| compound | symmetry | case | theory | remark | result |
|---|---|---|---|---|---|
| transition state of the gas-phase addition Nb((CH3)3CN)(N(CH3)2)3 + BCl3 → Nb(BCl2NC(CH3)3)(N(CH3)2)3Cl | - | reaction step 1 of 2 on the singlet potential energy surface | ωB97X-D3(BJ) | - | r(B–Cl) of the scissile bond 1.76 Å; Mayer bond order of the reaction's scissile B–Cl bond 1.19; separation of the niobium and chlorine atoms between which the reaction forms a bond 3.26 Å; Mayer bond order of the Nb–Cl bond formed in the reaction 0.16; separation of the boron and nitrogen atoms between which the reaction forms a bond 2.65 Å; Mayer bond order of the B–N bond formed in the reaction 0.11 |
| amorphous gallium zinc oxide with an atomic Ga:Zn ratio of 5:1 | - | H atom (neighbours Ga at 1.70 Å (which has 4 O), Zn at 1.72 Å (4 O); nearest O at 2.45 and 2.52 Å) at an O vacancy with one H 2.4 Å away (charge -1; as H on metal; the missing O was bonded to 3 Ga; the metals nearest to the vacant site are Ga at 1.5 Å, Ga at 1.7 Å, Ga at 2.1 Å, Ga at 3.1 Å and Zn at 3.4 Å) | r2SCAN | such values missed their lab check, which had only other elements; a learned potential made the glass; metals trap two of the electrons; the sign means little, as η is near 1 | ²H quadrupole coupling C_Q (eQV_zz/h) 0.044 MHz; EFG tensor asymmetry 0.91 |
| amorphous In-Zn oxide (In:Zn = 2:1) | - | O atom (bonded to 3 In and 1 Zn; 3.95 Å from the defect) at an O vacancy holding two H (charge +2; as one H on metal and a hydroxyl; the missing O was bonded to 4 In; nearest metals In at 2.1 Å, In at 2.3 Å, In at 2.3 Å, In at 2.7 Å and Zn at 3.7 Å) | HSE06 on r²SCAN geometries | such values missed their lab check; a learned potential made the glass | ¹⁷O quadrupole coupling C_Q (eQV_zz/h) 3.31 MHz |
| m-HfO2(001) on a-SiO2 | - | O atom (bonded to 3 Si at 1.79 to 1.84 Å; 3.9 Å from the defect's centre; 4.8 Å into the amorphous SiO2 from the other interface) at an O vacancy (charge +2; 6.2 Å into the amorphous SiO2 from the interface) in a stack | PBEsol ΔSCF on HSE06 geometries | atoms' shifts narrowly missed their lab check; one small model of the interface; includes a wider rearrangement of the stack; not converged with the cell's size; includes this model's interface dipole | O 1s CLS vs. the average BE in the defect-free m-HfO2 interior 4.11 eV; initial-state O 1s binding-energy shift with respect to the mean peak position inside the monoclinic HfO2 without the defect 2.96 eV; O 1s ΔBE, final-state part (ref. mean line inside defect-free m-HfO2) 1.15 eV |
| Tm:HfO2 in the non-polar Pbcn phase, with Tm on 6.25% of cation sites and compensating V_O on 1.56% of O sites | - | stress-free, Hf30Tm2O63 SQS supercell, one configuration | r²SCAN+rVV10 | - | average Bader charge per Tm atom 2.21 e; average Bader charge per Hf atom 2.73 e; average Bader charge per O atom -1.37 e |
| decomposition of adsorbed SiH3N(CH3)2 to adsorbed SiH2N(CH3)2 and adsorbed H on silicon-terminated Mo3Si(110) with 8.9 preadsorbed silicon atoms per square nanometer | - | A = 1.35 nm² | harmonic transition-state theory on rev-vdW-DF2 | this method missed its lab check on clean surfaces' barriers; may be too fast, as any rise to the separated fragments isn't counted | base-10 logarithm of the forward reaction rate constant in s⁻¹ at 200 °C 7.8; base-10 logarithm of the forward reaction rate constant in s⁻¹ at 300 °C 8.5; base-10 logarithm of the forward reaction rate constant in s⁻¹ at 400 °C 9.1; reactive sticking coefficient at 300 °C (log10) -2.2 |
| reactant-side complex of the gas-phase abstraction V(N(CH3)2)4 + CH3 = V(CH3NCH2)(N(CH3)2)3 + CH4 | - | spin triplet | ωB97M-V//ωB97X-D3(BJ) | not checked against measurements | ΔH(298 K) relative to separated reactants -5.6 kJ mol⁻¹ |
| gaseous ScCp2(SH)⁺ | - | doublet, cation of: bis(cyclopentadienyl)(sulfanyl)scandium | ωB97X-D3(BJ) | - | highest Hirshfeld spin population on one cyclopentadienyl ligand 0.28; Hirshfeld group spin population of the SH fragment 0.67 |
| Al7BN8 | Cm | Fe dopant on a B site (Fe(B)), atomically ordered alloy | DD-RSH-CAM | - | r_min(Fe–N), charge state q = -3 2.07 Å; iron displacement from the lattice site in the -3 charge state 0.10 Å |
| diamond cubic silicon | - | substitutional Cl dopant (Cl(Si)), charge 0, spin 1/2, about C1 symmetry, nucleus: Si with 4 Si at 2.35 to 2.36 Å, 6.81 Å from the atom with the most spin | r²SCAN on HSE06 geometries | may be spin-contaminated; rough, as it's sensitive to the k-mesh; the isotropic part lacks core polarization | isotropic hyperfine constant a(²⁹Si) 37.0 MHz; anisotropic HF interaction constant b for ²⁹Si (defined by A∥ = a + 2b) 2.47 MHz |
| GeS2 with an amorphous structure | - | one CO molecule, lowest-energy site in one cell, centered 3.73 Å from the nearest atom of the pristine glass, shortest contact O–S 3.42 Å | rev-vdW-DF2 on r²SCAN+rVV10 geometries | not checked against measurements; a learned potential made the glass | solution energy E_sol (gas-phase reference, negative = bound) -0.30 eV |
| HfZrO4 | Pc | Ta on Hf's site next to a vacancy of O, polar orthorhombic phase, Hf and Zr in alternate (001) planes, charge 0, spin 1/2, on the O site with 2 Hf and 2 Zr at a mean 2.19 Å, about C1 symmetry, nucleus: Zr with 6 O at 2.07 to 2.21 Å, 3.32 Å from the atom with the most spin | r²SCAN on HSE06 geometries | hardly checked against measurements for such a metal; the isotropic part lacks core polarization; in a test radical the isotropic part was over 25% off the all-electron value | ⁹¹Zr anisotropic hyperfine coupling constant b (A∥ = a + 2b) -1.68 MHz |
| (Na, Al) co-doped layered hexagonal ZnO with 4.17% Na and 4.17% Al on the cation sites, layers held flat | - | stress-free, Zn44Na2Al2O48 SQS supercell, one configuration | PBEsol | not checked against measurements | a-axis length 3.418 Å; lattice constant c 4.462 Å |
| shorted capacitor of wurtzite Al0.67Sc0.33N (0001) on Pt(111) and under Hf-ended HfN(111) | - | 8 cation planes thick, ordered alloy with zigzag chains of the rarer cation, fcc Pt and rock-salt HfN strained to fit the film, abrupt single-domain model, at the top electrode | PBEsol with a finer k-mesh on r²SCAN+rVV10 geometries | the same calculation in r2SCAN+rVV10 missed its lab check; a band edge may be pinned at the Fermi level; includes any change in the interface's bonding | change in electron barrier height on polarisation reversal (pointing away from the electrode minus towards it) 0.47 eV |
| the reaction MoO2I2* → MoOI2* + O* on Mo(321) precovered with 10.8 O per nm² | - | 1.11 nm² cell | harmonic transition-state theory on rev-vdW-DF2 | this method missed its lab check on clean surfaces' barriers; the layer rearranges into a higher form than its reference, and a lower one may exist; it may split as it lands; the barrier may be far too high, as the path may not begin at the reactant's lowest pose; the saddle has no imaginary mode on a rigid slab; may be too fast, as any rise to the separated fragments isn't counted | base-10 logarithm of the forward reaction rate constant in s⁻¹ at 200 °C 1.7; base-10 logarithm of the forward reaction rate constant in s⁻¹ at 300 °C 3.8; base-10 logarithm of the forward reaction rate constant in s⁻¹ at 400 °C 5.2 |
| wurtzite GaN containing 16.7 at.% indium relative to total cations | - | (0001) film, ε_xx = ε_yy = -1%, single SQS cell (Ga40In8N48), lowest unconstrained switching pathway found, 48 f.u. switched | PBEsol | not checked against measurements | ferroelectric switching barrier 115.3 meV per formula unit |
| gas-phase dissociative ionization e⁻ + RhCp(CO)(thf) → RhCp(CO)⁺ + THF + 2 e⁻ | - | thf: tetrahydrofuran | r²SCAN-D4//ωB97X-D3(BJ) | not checked against measurements | thermochemical threshold E_th(0 K) 7.87 eV |
| α-AlF3(01-12) at its sixfold site | - | ligand transfer F* + Al(CH3)3 → CH3* + AlF(CH3)2, which hands CH3 to a top Al atom (originally bonded to 6 F; already with 1 CH3 in place of as many F), 1.92 nm² cell | ωB97M-V//r²SCAN+rVV10 | not checked against measurements | E_ads before reaction (negative = bound) -1.81 eV |
| SiBrI3(ads) → SiI3(ads) + Br(ads) on C54-TiSi2(131) (Si/Ti termination, a < b < c) | - | - | rev-vdW-DF2 | this method missed its lab check; it probably has a faster way to split; only an estimate, as no saddle converged; a reactant or product has no intact minimum | energy of the activated complex relative to the reactant in the gas phase -2.88 eV |
| polar o-ZrO2 co-doped on the cation sublattice with Ge (6.25%) and Ce (6.25%) | - | stress-free, Zr28Ge2Ce2O64 SQS supercell, one configuration | r²SCAN+rVV10 | - | effective coordination number of germanium 5.2; average bond length of Ge 1.910 Å; effective coordination number of zirconium 6.4; average bond length of Zr 2.134 Å; effective coordination number of cerium 6.6; average bond length of Ce 2.256 Å |
| aqueous hydrolytic cleavage of the Si–Si bond of SiH3–SiH3 by water, a molecular cluster model of silicon | - | pure water, 4 explicit water molecules added, via the associative pathway | ωB97M-V/C-PCM//B3LYP-D4 | this method missed its lab check; the change with temperature is unreliable | log₁₀(k_TST/s⁻¹) per bond (pure H₂O, 80 °C) -9.2; log₁₀(k_TST/s⁻¹) per bond (pure H₂O, 160 °C) -6.6 |
| ZrO2 with an amorphous structure | - | reaction Zr-O + HBr → Zr-Br + H-O of one molecule with one Zr-O bond, for the bond with the lowest-energy transition state found | rev-vdW-DF2 on r²SCAN+rVV10 geometries | barely checked against measurements; a learned potential made the glass; probably about 0.2 eV too low, to judge by coupled cluster on molecules; the search is unsure in glasses with a metal; the molecule may have easier ways to react | activation barrier ΔE‡ referenced to the molecule's most stable precursor state at the bond 0.06 eV |
| clean W(110) | - | gain peak (mostly the C-O stretch of O bonded to C and two W) in the infrared difference spectrum (after less before, reacting groups only, field normal to the surface, 20 cm-1 line width) of the step Mo(CO)6 → Mo(CO)5* + CO*, simulation cell of 1.1 nm² | r²SCAN+rVV10 | not checked against measurements; the product may have lower forms | infrared intensity per cell of a single line as high as the gain peak 7.8 km/mol |
| AuAl2 (purple plague) | Fm-3m | solute W atoms, rich limits from the elemental reference phases or the onset of spontaneous vacancy formation, neglecting secondary compound phases | PBEsol on r²SCAN geometries | the same calculation in r2SCAN missed its lab check | equilibrium E_a for Al-vacancy-assisted diffusion from the ground-state site, Au-rich 2.56 eV; activation energy for Al-vacancy-mediated diffusion at equilibrium under Al-rich conditions, referenced to the most stable site 4.19 eV |
| Al_Hf at the 180° domain wall on (010) in polar orthorhombic Hf0.5Zr0.5O2 (space group Pca2_1) | - | tetragonal-preserving, in-register wall, planar cation ordering alternating along c, -1% biaxial strain normal to the polar direction, q=-1, defect at (0, 0, 0) in non-polar parent coordinates, wall area per defect 53 Å² | r²SCAN on r²SCAN+rVV10 geometries | not checked against measurements; uncorrected for its images' field, which can attract the wall | magnitude of the defect energy difference between the two domains 0.000 eV |
| amorphous In-Ga-Zn oxide (In:Ga:Zn = 1:3:6) | - | O atom (bonded to 1 Ga and 3 Zn at 1.90 to 2.22 Å), defect-free, quenched sample 7 | HSE06 on r²SCAN geometries | such values missed their lab check; a learned potential made the glass | ¹⁷O quadrupole coupling C_Q (eQV_zz/h) -3.22 MHz |
| near-interface Ge dangling bond (back bonds: 2 Ge, 1 O) in Al2O3 on Ge(001) | - | 0.3 Å into the Ge from interface 2, the lower (001) face of Ge against Al2O3, total charge 0, reaction: Ge-H + HF → Ge-F + H2 | r2SCAN | one path at one site in one model; the reactants have a lower arrangement; not checked against measurements | initial state (IS) energy with the noninteracting neutral passivated defect and HF gas molecule as the reference 0.11 eV |
| shorted capacitor of tetragonal (P4mm) PbZr0.5Ti0.5O3 (001) between Ru(0001) electrodes | - | 11 cation planes thick, ending in PbO, ordered alloy, hcp Ru strained to fit the film, single domain | r²SCAN+rVV10 | not checked against measurements | mean out-of-plane polar cation–anion displacement δ_z in the bulk crystal 0.42 Å |
| Zn in place of one Zr atom 1.1 Å below the Si-terminated ZrSi2(021) surface | - | axes c < a < b, Zn relaxes off the site | rev-vdW-DF2 | this method missed its lab check on pure metals | substitution energy of Zn for Zr relative to bulk Zn and bulk Zr 2.81 eV; impurity segregation energy, E(this site) − E(same site type 4.6 Å deep) -1.20 eV |
| vapor-phase conversion of IrH3F3 and SiH4 into IrH4F2 and SiH3F by exchange of ligands | - | - | PW6B95-D3(BJ)//ωB97X-D3(BJ) | not checked against measurements; a species has a lower, rearranged form; strong spin-orbit coupling is left out; a species is a high-lying quartet, not what would really form | ΔH of reaction at 298 K -128.6 kJ mol⁻¹ |
| clean m-HfO2(001) | - | Cl atom (bonded to Ta; Cl-Ta 2.31 Å) of intact adsorbed TaCl5, surface concentration Γ = 0.95 nm⁻² | r²SCAN+rVV10 | the surface is metastable, as it has a lower form; at best metastable, as a reacted form is lower | vertical position with respect to the top non-H surface atom prior to adsorption 3.9 Å |
| parallel-plate capacitor of wurtzite-type Al0.86B0.14N(0001) with both Al(111) plates grounded | - | 8 cation monolayers, chemically ordered with zigzag rows of the minor cation, single-domain state, abrupt contacts to fcc Al strained onto the film | HSE06 band edges on the r²SCAN+rVV10 line-up | this method missed its lab check; the electrode is strained by up to 5.2%; an electrode reconstructed | E_C − E_F at the interface that the polarisation points away from 2.80 eV; electron SBH at the interface on the head side of the polarization vector 2.84 eV; hole injection barrier at the electrode from which the polarization points away 3.11 eV; hole Schottky barrier height with polarization pointing toward the interface 3.08 eV |